{"compound": "La₆Au₅Sn", "space_group": "Cmmm", "method": "DFT-r2SCAN", "reflectance (450 nm) [%]": 50, "reflectance (550 nm) [%]": 57, "reflectance (633 nm) [%]": 61, "reflectance (650 nm) [%]": 61}
{"compound": "Zr3Ru3Ge2Si", "space_group": "P-62m", "method": "DFT-r2SCAN", "reflectance (450 nm) [%]": 51, "reflectance (550 nm) [%]": 51, "reflectance (633 nm) [%]": 53, "reflectance (650 nm) [%]": 53}